Simulation summary

Task: estimate the DFT-PBE result for Mg$_{2}$PbZnTe$_{4}$ (R3m).
Answer: volume per atom 36.2 Å³/atom

Q: What does DFT (LDA) give for In$_{3}$BAs$_{4}$ (Pm) (uniaxial [010] strain of +1.5%)?
A: The volume per atom is 23.7 Å³/atom.